Calculated properties

formula & space group & case & theory & remark & volume [Å^3/atom] \\
\hline
Ca$_3$Ni$_7$SiGe & R$\bar{3}$m & ordering with R$\bar{3}$m symmetry, 100% of pairs unlike & DFT (PBEsol) & - & 14.5 \\
Sc3SiS2 & Immm & - & PET-OMat-S (machine-learned potential) & - & 18.7 \\
ordered Ga$_{0.75}$Al$_{0.25}$P$_{0.25}$Sb$_{0.75}$ & R3m & +1% biaxial strain parallel to (0001) & PET-OMAD-S (machine-learned potential) & - & 26.8 \\
Cd$_3$SnSe$_4$ & I$\bar{4}$2m & - & r2SCAN meta-GGA & - & 31.1 \\
W$_2$AuSe$_4$ & Fd$\bar{3}$m & - & r2SCAN meta-GGA & doubtful: the cells may be in different spin or electronic states, so their differences needn't come from the stated change & 21.7 \\
SrGe$_2$P$_2$ & R$\bar{3}$m & uniaxial [0001] strain of +0.75% & r²SCAN+rVV10 & - & 21.9 \\
Zr$_6$RuGa$_2$ & P$\bar{6}$2m & - & OFR2 & - & 19.8 \\
Li$_2$ZnGeO$_4$ & I$\bar{4}$2m & - & HSE06 hybrid DFT & - & 10.8 \\